First-principles data

orthorhombic ordered Si2.5Ge1.5C (No. 44), (100)-oriented surface, t_film = 7.0 Å by DFT-LDA => average DOS within approximately ±0.2 eV of the Fermi level 0.156 states/eV per atom
hexagonal ScIn3C3 (No. 187) by DFT (PBEsol) => average DOS within approximately ±0.2 eV of the Fermi level 0.652 states/eV per atom, GH 23.21 GPa, Young's modulus (Voigt–Reuss–Hill average) 64.32 GPa, C11 160.4 GPa, C12 111.6 GPa, C13 52.86 GPa
ε-Ag3Sn, (100)-oriented surface, t_film = 4.9 Å by PBE+D3(BJ) => average DOS within approximately ±0.2 eV of the Fermi level 0.528 states/eV per atom
CaCO, (100) film, about 9 Å thick, with B for the outermost C by DFT-LDA => average DOS within approximately ±0.2 eV of the Fermi level 0.463 states/eV per atom
NaCuAs (P63/mmc), (11-20) surface, 4.1 Å film by DFT (PBE) => average DOS within approximately ±0.2 eV of the Fermi level 0.916 states/eV per atom
monoclinic NbWMoS6 (No. 8) by PBE+D3(BJ) => average DOS within approximately ±0.2 eV of the Fermi level 0.339 states/eV per atom
VNiSi (F-43m) by DFT (PBEsol) => average DOS within approximately ±0.2 eV of the Fermi level 1.324 states/eV per atom, mean Fermi velocity ⟨vF⟩ 1.450 10⁵ m/s, near-EF spin polarization 77.56 %, max. atomic spin moment ms 0.741 μB
cubic BaPtAs, (001)-oriented surface, t_film = 13.4 Å by BLYP => average DOS within approximately ±0.2 eV of the Fermi level 0.396 states/eV per atom
NiAs-type CrSb (No. 194), (10-10)-oriented surface, t_film = 13.9 Å by DFT (PBEsol) => average DOS within approximately ±0.2 eV of the Fermi level 0.514 states/eV per atom, near-EF spin polarization 44.20 %, max. atomic spin moment ms 3.193 μB
orthorhombic TaIrSi2 (No. 31), (110)-oriented surface, t_film = 10.0 Å by DFT (PBEsol) => average DOS within approximately ±0.2 eV of the Fermi level 0.472 states/eV per atom
FeAl (Pm-3m), (110) surface, 6.2 Å film by DFT (PBEsol) => average DOS within approximately ±0.2 eV of the Fermi level 1.232 states/eV per atom, near-EF spin polarization -69.19 %, max. atomic spin moment ms 1.706 μB
Ni3Ga4 (C2/m), (001) surface, 4.6 Å film by DFT (PBE) => average DOS within approximately ±0.2 eV of the Fermi level 0.693 states/eV per atom
TiGe2 (Immm), (010) surface, 8.8 Å film by DFT (PBE) (remark: doubtful) => average DOS within approximately ±0.2 eV of the Fermi level 0.465 states/eV per atom
hexagonal ordered Ta0.5Nb0.5C (No. 187), (11-20)-oriented surface, t_film = 3.7 Å by DFT (PBE) => average DOS within approximately ±0.2 eV of the Fermi level 0.309 states/eV per atom
monoclinic HfSnS2Se2 (No. 10), two-dimensional (2D) nanosheet, 2 monolayers by PBE+D3(BJ) (remark: doubtful) => average DOS within approximately ±0.2 eV of the Fermi level 0.139 states/eV per atom
monoclinic ordered PdSi0.5Ge0.5 (No. 4), (001)-oriented surface, t_film = 10.7 Å by DFT (PBE) => average DOS within approximately ±0.2 eV of the Fermi level 0.291 states/eV per atom
B2CTe (P3m1), sheet, 3 layers by PBE+rVV10L (remark: doubtful: differences from other cells or methods may come from unequal k-meshes, smearings or other settings) => average DOS within approximately ±0.2 eV of the Fermi level 0.265 states/eV per atom
hexagonal WRh3 (No. 194), (0001)-oriented surface, t_film = 6.5 Å by DFT (PBE) => average DOS within approximately ±0.2 eV of the Fermi level 1.468 states/eV per atom
D022 VNi3, (100)-oriented surface, t_film = 7.1 Å by WC => average DOS within approximately ±0.2 eV of the Fermi level 1.252 states/eV per atom
trigonal In2CO (No. 156) by DFT (PBE) => average DOS within approximately ±0.2 eV of the Fermi level 0.200 states/eV per atom
Ag, thin (0001)-oriented layer, thickness ~7 Å, Au replacing the outermost Ag atoms by DFT (PBE) => average DOS within approximately ±0.2 eV of the Fermi level 0.302 states/eV per atom
orthorhombic Ru2CoCuAl2 (No. 65), (100)-oriented surface, t_film = 8.2 Å by r2SCAN meta-GGA => average DOS within approximately ±0.2 eV of the Fermi level 0.814 states/eV per atom, near-EF spin polarization -44.80 %, max. atomic spin moment ms 1.824 μB
hexagonal TiCoSi (No. 189), (10-10)-oriented surface, t_film = 5.2 Å by DFT (PBE) => average DOS within approximately ±0.2 eV of the Fermi level 1.244 states/eV per atom
rhombohedral AgCuAl2 (No. 160), (11-20)-oriented surface, t_film = 4.3 Å by DFT (PBE) => average DOS within approximately ±0.2 eV of the Fermi level 0.402 states/eV per atom
LiPd, thin (11-20)-oriented layer, thickness t ≈ 10 Å by DFT-LDA (remark: doubtful) => average DOS within approximately ±0.2 eV of the Fermi level 0.394 states/eV per atom
hcp Al, (11-20)-oriented surface, t_film = 4.3 Å by DFT (PBE) => average DOS within approximately ±0.2 eV of the Fermi level 0.448 states/eV per atom
MnNi2Ge2 (Cmcm), (001) surface, 5.0 Å film by DFT (PBEsol) => average DOS within approximately ±0.2 eV of the Fermi level 1.008 states/eV per atom, near-EF spin polarization -32.92 %, max. atomic spin moment ms 3.360 μB
orthorhombic NiCu2 (No. 71), (010)-oriented surface, t_film = 7.0 Å by r2SCAN meta-GGA => average DOS within approximately ±0.2 eV of the Fermi level 0.787 states/eV per atom
cubic CoPtAgAl (No. 216), (110)-oriented surface, t_film = 6.4 Å by r2SCAN meta-GGA (remark: doubtful) => average DOS within approximately ±0.2 eV of the Fermi level 0.464 states/eV per atom, max. atomic spin moment ms 1.816 μB
trigonal TaWN2 (No. 156), (11-20)-oriented surface, t_film = 4.6 Å by DFT (PBE) => average DOS within approximately ±0.2 eV of the Fermi level 0.374 states/eV per atom
fluorite-type TiH2, (110)-oriented surface, t_film = 6.2 Å by BLYP => average DOS within approximately ±0.2 eV of the Fermi level 0.657 states/eV per atom
orthorhombic MgAg2 (No. 71), (001)-oriented surface, t_film = 4.4 Å by DFT-LDA => average DOS within approximately ±0.2 eV of the Fermi level 0.343 states/eV per atom